otherwise H-covered Si(001)-2×1 with rebonded SB steps, reaction GaCl3(g) → GaCl2* + Cl* (dissociative adsorption) at the two atoms of the upper terrace's last dimer (bare Si and bare Si), 4.73 nm² cell by r²SCAN+rVV10 → d_Ga-Si (new bond, final state) 2.37 Å, d_Cl-Si (new bond, final state) 2.12 Å